When Ba2PbSrO4 (Cmmm) is calculated with HSE (remark: doubtful: the cell and its end members may not have kept one structure), the alloy formation enthalpy from the Cmmm parent compounds Ba3SrO4 and Pb3SrO4 is -1.355 meV atom⁻¹.